Calculated properties

Task: estimate the DFT (r2SCAN) result for Sc₃Zr₂N₅ (C2/m, no. 12).
Answer: net magnetic moment 0.00 μB/atom

Task: estimate the r2SCAN+rVV10 result for ordered MoSe₀.₅S₁.₅ (P2₁/m, no. 11).
Answer: net magnetic moment 0.00 μB/atom

Q: What does r2SCAN+U give for CaWO4 (P2/c)?
A: The net magnetic moment is 0.00 μB/atom.

Q: What does DFT (r2SCAN) give for KNi₃Ge₂ (P6₃/mmc, no. 194)?
A: The net magnetic moment is 0.00 μB/atom.

Q: What does DFT (r2SCAN) give for ScNbSi (Pnma, no. 62) (remark: the magnetic order is undecided)?
A: The net magnetic moment is 0.19 μB/atom.

Task: estimate the r2SCAN+rVV10 result for In₃Te₄ (R3̄m, no. 166).
Answer: net magnetic moment 0.00 μB/atom

Task: estimate the HSEsol result for 3C-SiC (F4̄3m, no. 216).
Answer: net magnetic moment 0.00 μB/atom

Task: estimate the r2SCAN+rVV10 result for Rh₇ReSe₃₆Cl₂₄ (P1, no. 1) (remark: the magnetic order is undecided).
Answer: net magnetic moment 0.03 μB/atom

Q: What does rev-vdW-DF2 give for Pm₂SCl₂ (R3̄m, no. 166) (remark: 4f moments left out)?
A: The net magnetic moment is 0.00 μB/atom.

Task: estimate the r2SCANh result for Ga8TaNb7O32 (Cm).
Answer: net magnetic moment 0.00 μB/atom

Task: estimate the DFT (LDA) result for Ti₅VRh₆ (Immm, no. 71).
Answer: net magnetic moment 0.00 μB/atom

Task: estimate the DFT (r2SCAN) result for Pa₁₅WN₁₆ (Im3̄m, no. 229).
Answer: net magnetic moment 0.00 μB/atom